DFT results

Calculations on an In atom (with a share of the trapped electrons; neighbours O at 2.10, 2.17 and 2.22 Å; nearest metal Ga at 2.57 Å; 5.11 Å from the defect) at an O vacancy holding one H (charge -1; as H on metal; the missing O was bonded to 1 In, 1 Ga and 2 Zn; nearest metals Zn at 1.9 Å, Zn at 2.1 Å, In at 2.7 Å, Ga at 2.7 Å and Zn at 3.1 Å) in a-InGaZnO$_4$ with LAK on r2SCAN geometries (remark: such values missed their lab check, which had only other elements; a learned potential made the glass; metals trap two of the electrons, and in HSE06 such forms are almost never as stable as charge +1) yield a nuclear quadrupole interaction constant C_Q(¹¹⁵In) of -352 MHz and an asymmetry η$_Q$ of the quadrupole coupling tensor of 0.60.